Calculated properties

EuPdPtAs2 in P4/nmm, no. 129 by SevenNet-0 (machine-learned potential) => formation enthalpy -0.80 eV per atom
GaAlO3 in R3m, no. 160 by PBEsol => formation enthalpy -1.93 eV per atom
Pb2NbTiO6 in Pmm2, no. 25 by LDA => formation enthalpy -2.51 eV per atom
ordered Ta0.5Nb0.5N in Imm2, no. 44 by PBE => formation enthalpy -1.17 eV per atom